First-principles data

We ran HSE on tetragonal Ba₃Cu₂F₂O₄ (space group #139) and found that its max abs(m) in Cu atomic spheres is 0.65 μB.

We ran r²SCAN on Y5S7 (space group C2/m) and found that its ρλ along the worst axis is 290 ×10⁻¹⁶ Ω m².

When tetragonal Al₂Hf₃Zn (space group #123) is calculated with r²SCAN, the calculated electronic band gap is 0.00 eV.

We ran r²SCAN on orthorhombic Ni₂Sc₃Y (space group #26) and found that its ρλ along the worst axis is 36.8 ×10⁻¹⁶ Ω m².

We ran r²SCAN on tetragonal Ga₃LaMn (space group #119) and found that its Ga 4s electron count per atom (filled states) is 1.0, its band center ε_4s − EF of occupied Ga states is -6.94 eV, its Ga 4p electron count per atom (filled states) is 2.3 and its band center ε_4p − EF of occupied Ga states is -3.00 eV.

We ran HSE on tetragonal strontium peroxide (SrO₂) (space group #136) and found that its calculated electronic band gap is 5.26 eV.

When cubic Al₄TiY (space group #216) is calculated with r²SCAN, the volume per atom is 18.2 Å^3/atom.

When monoclinic C₂H₈CaN₈O₆ (space group #15) is calculated with r2SCAN+rVV10, the H 1s electron count per atom (filled states) is 0.4 and the barycentre of the filled part of the H 1s band referenced to the valence band edge Ev is -7.06 eV.

We ran r²SCAN on monoclinic AcBrO₈Tc₂ (space group #12) and found that its energy separation between the two highest valence bands is 0.00 eV.

We ran r²SCAN on rhombohedral Cu₃Pt₃S₈ (space group #166) and found that its formation enthalpy is -0.39 eV atom⁻¹.

When monoclinic Bi₂KO₅Rb₃ (space group #8) is calculated with r²SCAN, the hole eff. mass (4° from a) is 5.2 m_0, the hole effective mass along the b axis is 14 m_0 and the effective hole mass along a direction tilted 4° from the normal to the a–b plane is 24 m_0.

When triclinic C₄H₆Cl₂N₂OV (space group #2) is calculated with r2SCAN+rVV10, the stiffness coefficient c24 is 0.0 GPa, the stiffness coefficient c25 is -5.0 GPa, the stiffness coefficient c26 is -3.0 GPa, the stiffness coefficient c34 is -2.4 GPa, the stiffness coefficient c35 is -3.2 GPa and the stiffness coefficient c36 is 4.4 GPa.

We ran r²SCAN on cubic AuInLaZn (space group #216) and found that its C_abs/V of a small sphere in water (400–700 nm) is 24 μm²/μm³ and its C_abs/V of a small sphere in water (700–1350 nm) is 3.3 μm²/μm³.

When orthorhombic BaC₈ (space group #70) is calculated with r²SCAN, the Ba 5p electron count per atom (filled states) is 5.9, the band center ε_5p − EF of occupied Ba states is -14.80 eV, the C 2p electron count per atom (filled states) is 3.0 and the band center ε_2p − EF of occupied C states is -7.82 eV.

We ran r²SCAN on orthorhombic NiPuS₃Tl (space group #63) and found that its ⟨q_Bader⟩(Tl) is 0.67 e, its ⟨q_Bader⟩(Ni) is 0.53 e, its ⟨q_Bader⟩(Pu) is 1.85 e and its ⟨q_Bader⟩(S) is -1.02 e.

When monoclinic AsFeTe (space group #14) is calculated with r²SCAN, the r2SCAN gap without SOC is 0.93 eV.

When orthorhombic Ni₄O₅Zn (space group #71) is calculated with r2SCAN+U shifted to the HSE06 gap, the n∞ is 2.16, the electronic contribution to the dielectric constant is 4.69, the refractive index at a wavelength of 589 nm is 2.23, the double refraction at long wavelengths is 0.009, the 589 nm birefringence is 0.011 and the Abbe number (νd) is 25.

We ran HSE on monoclinic Cl₆Co₂Cu (space group #15) and found that its calculated min. direct gap is 2.41 eV.

When hexagonal As₄CaCo₆ (space group #187) is calculated with r²SCAN, the volume per atom is 13.3 Å^3/atom.

When Be2CoCl6 (space group C2/c) is calculated with HSE, the max abs(m) in Co atomic spheres is 2.62 μB.

We ran r²SCAN on cubic BaGeSrZn (space group #216) and found that its volume per atom is 30.9 Å^3/atom.

When monoclinic AcPaSb₄Sr₂ (space group #10) is calculated with r2SCAN + SOC, the valence-band spin splitting Δv is 0.00 meV, the valence-band spin-splitting coefficient α is 0.00 eV Å, the spin-splitting energy ΔE (CB) is 0.00 meV and the conduction-band spin-splitting coefficient α is 0.00 eV Å.

We ran r2SCAN+rVV10 on RbAuPuTe3 (space group Cmcm) and found that its volume per atom is 33.1 Å^3/atom.

We ran HSE on C7H5Br2NO (space group P212121) and found that its calculated electronic band gap is 4.92 eV.